First-principles data

Calculations on Rb2Au3Tl (Pmma) (r2SCAN-relaxed structure, a < b < c) with DFT (PBEsol) yield a mean Fermi velocity of 6.51 ×10⁵ m/s. Calculations on Li2AuSb (F-43m) (structure optimized with r2SCAN) with LAK (remark: the lattice has imaginary phonons at 295 K in one or more functionals) yield a mean Fermi velocity of 5.72 ×10⁵ m/s. With DFT (PBEsol), we obtain for orthorhombic perovskite SrNbO3 (at the r2SCAN equilibrium geometry, lattice constants ordered a < c < b) a mean Fermi velocity of 6.61 ×10⁵ m/s. Calculations on Sr3Au2 (R-3) (r2SCAN structure) with DFT (PBEsol) yield a mean Fermi velocity of 3.64 ×10⁵ m/s. Calculations on La3Te4 (I-43d) (r2SCAN structure) with hybrid DFT (HSE06) (remark: without dispersion, so weakly bound layers or chains may lie too far apart) yield a mean Fermi velocity of 3.17 ×10⁵ m/s. Calculations on CaAg2Ge2 (I4/mmm) (structure optimized with r2SCAN) with DFT (r2SCAN) yield a mean Fermi velocity of 9.34 ×10⁵ m/s. Calculations on α-La3Al11 (r2SCAN-relaxed structure, a < b < c) with DFT (r2SCAN) yield a mean Fermi velocity of 6.57 ×10⁵ m/s. Calculations on ZrCu2Zn (Fm-3m) (structure optimized with r2SCAN) with r2SCAN + spin-orbit coupling yield a mean Fermi velocity of 6.14 ×10⁵ m/s.